When the reaction O-H* + HfCl4 → O-HfCl3* + HCl at a full inhibitor layer of (tert-butyl)(dimethylamino)dimethylsilane (bound by SiMe2(tBu)(NMe2) + H* → SiC6H15* + C2H7N; 2.1 per nm²) on a-SiO2 slab with 4.1 surface OH per nm² (surface cell area 1.45 nm², p = 10 Pa) is calculated with transition-state theory on HSE06-D3(BJ)//r2SCAN+rVV10 (remark: not checked against measurements; one patch of a glass that a learned potential made; the slab has a lower form; with estimated vibrations), the log₁₀ of the net reaction rate per surface site (s⁻¹) at 150 °C, side reactions ignored is -0.4, the log₁₀ of the net reaction rate per surface site (s⁻¹) at 250 °C, side reactions ignored is -0.5 and the log₁₀ of the net reaction rate per surface site (s⁻¹) at 350 °C, side reactions ignored is -0.5.
When the reaction O-[C3H9Si]* + Hf(OiPr)4 → O-Hf(OiPr)3* + [C3H9Si]OiPr (Hf(OiPr)4 = tetraisopropoxohafnium) at a full inhibitor layer of (dimethylamino)trimethylsilane (bound by SiMe3(NMe2) + H* → SiC3H9* + C2H7N; 2.5 per nm²) on amorphous HfO2 with 6.7 OH per nm² (1.19 nm² cell) is calculated with rev-vdW-DF2//r2SCAN+rVV10 (remark: not checked against measurements; crowded by its periodic images; one patch of a glass that a learned potential made), the activation barrier from the adsorbed state is 1.27 eV.
We ran rev-vdW-DF2//r2SCAN+rVV10 on bis(acetylacetonato)dioxomolybdenum adsorbed on a full inhibitor layer of aniline (bound by aniline → C6H6N* + ½ H2; 4.5 per nm²) on clean TiN(100) (lateral cell area: 1.78 nm²) (remark: not checked against measurements; its electronic state is in doubt) and found that its E_ads of the molecule (negative = bound) is -0.58 eV.